First-principles data

An In atom (with a share of the trapped electrons; neighbours O at 2.11, 2.12 and 2.13 Å; nearest metal In at 2.68 Å; 2.64 Å from the defect) at an O vacancy holding one H (charge -1; as H on metal; the missing O was bonded to 1 In, 1 Ga and 1 Zn; nearest metals Ga at 1.8 Å, Zn at 1.9 Å, In at 2.6 Å, Ga at 2.8 Å and Ga at 3.4 Å) in amorphous InGaZnO4 of low density (5.53 g/cm³) was studied in LAK ΔSCF on r2SCAN geometries (remark: not checked against measurements; a learned potential made the glass; metals trap two of the electrons, and in HSE06 such forms are almost never as stable as charge +1; without the cell's charged background, about 0.2 eV higher per unit of positive charge), where its core-level In 3d binding-energy shift (relative to its element's mean in the defect-free film) equals 0.03 eV. The reaction O-H* + Ru(tmm)(CO)3 → O-Ru(CO)3(tmm·H)* (Ru(tmm)(CO)3 = tricarbonyl(trimethylenemethane)ruthenium) at a full inhibitor layer of HCOOH (bound by HCOOH + OH* → CHO2* + H2O; 4.1 per nm²), less one molecule per cell, on amorphous SiO2 with 4.1 OH per nm² (1.45 nm² cell, gas at 10 Pa) was studied in transition-state theory on ωB97M-V//r2SCAN+rVV10 (remark: not checked against measurements; one patch of a glass that a learned potential made; the product can fall back, so it assumes a further step that takes 1 s; the slab has a lower form; with estimated vibrations), where its log10 of the net rate per site in s⁻¹, ignoring competing reactions (150 °C) equals -11.8, its log10 of the net rate per site in s⁻¹, ignoring competing reactions (250 °C) equals -12.3 and its log10 of the net rate per site in s⁻¹, ignoring competing reactions (350 °C) equals -12.6. Within PBEsol ΔSCF on r2SCAN+rVV10 geometries, a surface Ru atom (bonded to 9 Ru, and to C and W of the adsorbate; level with the adsorbate-free surface's top heavy atom; one of 2 alike) beside reacted W(CO)6 (split into C5O5W (on Ru) and CO (on Ru)) on pristine Ru(0001) (surface concentration Γ = 0.99 nm⁻²) (remark: its lab check passed, but had no case like this; other products may be lower) is found to have a core-level Ru 3d5/2 binding energy (from the Fermi level, calibrated to one measured line) of 279.72 eV and a core-level Ru 3d5/2 binding-energy shift (relative to the substrate's own line) of -0.27 eV. Within r2SCAN+rVV10, MoOCl4 precursor or reactant on an unpassivated monoclinic WO3(001) surface (associative (non-dissociative) adsorption at 0.92 nm⁻²) (remark: not checked against measurements) is found to have an adsorption energy (negative if bound) of -1.21 eV. Within DFT (PBEsol), non-polar orthorhombic HfO2 (space group Pbcn) (film constrained in plane to the (011) net of the polar phase, biaxially strained by +1%, in its own energetically favored orientation) (remark: not checked against measurements) is found to have a shortest edge of the pseudocubic cell of 4.865 Å, a middle edge of the pseudocubic cell of 5.281 Å and a longest edge of the pseudocubic cell of 5.561 Å. Within transition-state theory on HSE06-D3(BJ)//r2SCAN+rVV10 with a ωB97M-V cluster correction, the etch step (*Si)SiH(OH)2 + HCl(g) → *SiH + SiHCl(OH)2(g) (HCl breaking the last Si-Si back bond) on Si(111):H (1 H per top Si) (A_cell = 1.15 nm²) (remark: r2SCAN+rVV10 missed its lab check on barriers) is found to have a log10 of the rate of crossing the barrier in s⁻¹ (from the gas at 1 Torr, per free site, 25 °C) of -18.0, a log10 of the rate of crossing the barrier in s⁻¹ (from the gas at 1 Torr, per free site, 250 °C) of -9.5, a log10 of the rate of crossing the barrier in s⁻¹ (from the gas at 1 Torr, per free site, 600 °C) of -4.8, a log10 of the rate constant of crossing the barrier in s⁻¹ (from the adsorbed state, 25 °C) of -12.4 and a log10 of the rate constant of crossing the barrier in s⁻¹ (from the adsorbed state, 250 °C) of -2.3. Within r2SCAN meta-GGA, C-for-Si substitution at the (011) twin interface in MnP-type NiSi (solute replacing Si at 2.0 Å from the GB plane, coverage of 1 atom per 0.66 nm²) (remark: not checked against measurements) is found to have a segregation energy from a substitutional site in bulk NiSi (negative if bound) of -0.35 eV. In adatom on free-standing 1H-MoTe2 monolayer with a Mo monovacancy (as adsorbed, periodic sheet model with 62 atoms) was studied in HSE06+rVV10 on r2SCAN+rVV10 geometries, where its highest filled level relative to the vacuum (on the atom's side) equals -4.90 eV and its lowest empty level relative to the vacuum (on the atom's side) equals -4.24 eV.